DFT results

TiScN (Pnma) by HSE03 -> calculated electronic band gap 0.0 eV
OsCoF6(11-20) surface (R-3), 7.8 Å film by DFT-r2SCAN -> calculated electronic band gap 0.4 eV
In2La4O(100) surface (I4/mmm), 9.8 Å film by DFT-r2SCAN -> average nearest-neighbor distance ⟨dNN⟩ 2.843 Å, film thickness measured between the outermost atomic centers 7.992 Å, separation of the closest pair of atoms 2.442 Å
Al3Ga4InSb8 (Cm), point defect Se_Sb (site 2 of 8), 1 in 24 by PET-OMat-S (machine-learned potential) -> substitution energy -0.7 eV
InAuTe2(100) surface (P21), 6.8 Å film by optB88-vdW -> EA 4.5 eV
Ti10Ge7 (P-31m), point defect Ta_Ti (site 2 of 3), 1 in 20 by DFT-HSE06 -> DOS within ~0.4 eV of EF 0.470 states/eV per atom
In3GaP2Sb2 (Pm), neutral Sb vacancy (next to 1 Ga and 3 In), 32-atom cell by DFT-r2SCAN -> average nearest-neighbor outward relaxation at the defect site -0.232 Å, maximum atomic displacement in the host lattice 0.894 Å
Pt3Hf2S7Se3 (Cm), sheet, 2 layers by HSEsol+SOC -> calculated direct band gap 1.374 eV
FeGe2 (I4/mcm), Re substituting for Ge, 1 in 16 by optB86b-vdW (remark: doubtful: it includes the strain energy of another functional's geometry) -> substitution energy 1.7 eV
Ga4Pt2RhBa(10-10) surface (R-3m), 4.9 Å film by DFT-PBEsol -> electron work function 4.0 eV
Zr3N4 (zirconium(IV) nitride) (R-3m), (11-20) slab, 3.4 Å film by HISS -> calculated electronic band gap 2.6 eV [measured: bulk Zr3N4 (cubic Th3P4 type, I-43d): band gap = 1.6 eV (direct; spectroscopy combined with theory, soft X-ray spectroscopy)]
RuMoTi2 (P4/mmm) by DFT-r2SCAN -> cell parameter a 3.090 Å, c 6.301 Å
SrCaAl4O8 (Imm2), N substituting for O (site 1 of 3), 1 in 24 by DFT (LDA) (remark: doubtful: it includes the strain energy of another functional's geometry) -> substitution energy 5.4 eV
AlNaP2Se6, point defect As_P in a sheet, 25% As by DFT-r2SCAN -> ionization energy 6.4 eV
hematite (ferric oxide), (11-20) slab, 9.4 Å film by AM05 (remark: doubtful: it includes the strain energy of another functional's geometry) -> surface energy 0.7 J/m^2 [measured: Fe2O3 (R-3c): mean surface energy = 1.35 J/m² (300 K)]
MoHfSi (P31m), point defect Nb_Mo, 1 in 9 by DFT-r2SCAN -> cell parameter a 7.036 Å, c 3.474 Å, average bond length at the dopant site (4 nearest neighbors) 2.616 Å, atomic volume change ΔΩ/Ω0 0.838 %